Calculated properties

AgLaSe3Sn (Cmcm) by r2SCAN+rVV10 shifted to the HSE06 gap => refractive index at long wavelengths 3.20, electronic permittivity 10.3, refractive index at 589 nm 3.91, birefringence at long wavelengths 0.387, birefringence at 589 nm 0.665, onset of direct absorption at 1 per μm 2.20 eV
F6K2MnV (Fm-3m) by r2SCAN+U shifted to the HSE06 gap => refractive index at long wavelengths 1.49, electronic permittivity 2.23, refractive index at 589 nm 1.51, Abbe number 54, onset of direct absorption at 1 per μm 4.52 eV, computed onset above band gap 1.30 eV
CaMg4V3O12 (Cc) by r2SCAN+U shifted to the HSE06 gap => refractive index at long wavelengths 1.94, electronic permittivity 3.75, refractive index at 589 nm 1.98, birefringence at long wavelengths 0.045, birefringence at 589 nm 0.053, onset of direct absorption at 1 per μm 2.73 eV
Cl2I4Rb2Tc (C2/m) by r2SCAN+rVV10 shifted to the HSE06 gap => refractive index at long wavelengths 2.19, electronic permittivity 4.80, refractive index at 589 nm 2.59, birefringence at long wavelengths 0.268, birefringence at 589 nm 0.714, onset of direct absorption at 1 per μm 2.20 eV
NaO4STl (P31c) by r2SCAN shifted to the HSE06 gap => refractive index at long wavelengths 1.65, electronic permittivity 2.73, refractive index at 589 nm 1.68, birefringence at long wavelengths 0.008, birefringence at 589 nm 0.010, Abbe number 41
B2CaGeO6 (C2/c) by r2SCAN shifted to the HSE06 gap => refractive index at long wavelengths 1.72, electronic permittivity 2.97, refractive index at 589 nm 1.74, birefringence at long wavelengths 0.081, birefringence at 589 nm 0.084, Abbe number 66
Cl6Cs2CuLa (Fm-3m) by r2SCAN+rVV10 shifted to the HSE06 gap => refractive index at long wavelengths 1.76, electronic permittivity 3.11, refractive index at 589 nm 1.79, Abbe number 35, onset of direct absorption at 1 per μm 4.47 eV, computed onset above band gap 0.31 eV
GaNb4Te4Se4 (F-43m) by r2SCAN+rVV10 shifted to the HSE06 gap => refractive index at long wavelengths 3.64, electronic permittivity 13.3, refractive index at 589 nm 3.23, onset of direct absorption at 1 per μm 1.14 eV, computed onset above band gap 0.36 eV, onset of direct absorption at 10 per μm 1.27 eV
Li4S8Ti3 (R-3m) by r2SCAN shifted to the HSE06 gap => refractive index at long wavelengths 3.20, electronic permittivity 10.2, refractive index at 589 nm 3.66, birefringence at long wavelengths 0.840, birefringence at 589 nm 0.847, onset of direct absorption at 1 per μm 1.01 eV
TlAlVF6 (Imma) by r2SCAN+U shifted to the HSE06 gap => refractive index at long wavelengths 1.59, electronic permittivity 2.54, refractive index at 589 nm 1.62, birefringence at long wavelengths 0.013, birefringence at 589 nm 0.019, onset of direct absorption at 1 per μm 2.75 eV
MgO4TlV (F-43m) by r2SCAN shifted to the HSE06 gap => refractive index at long wavelengths 1.80, electronic permittivity 3.22, refractive index at 589 nm 1.84, Abbe number 24, onset of direct absorption at 1 per μm 5.02 eV, computed onset above band gap 0.00 eV
CdNa2O6Si2 (Pmn2_1) by r2SCAN shifted to the HSE06 gap => refractive index at long wavelengths 1.63, electronic permittivity 2.66, refractive index at 589 nm 1.65, birefringence at long wavelengths 0.012, birefringence at 589 nm 0.012, Abbe number 56